* Y₂Ni₃AgGe₄ (space group P4̄m2): r2SCAN real permittivity ε′ at 633 nm -2.1, imaginary part of the dielectric function at 633 nm 12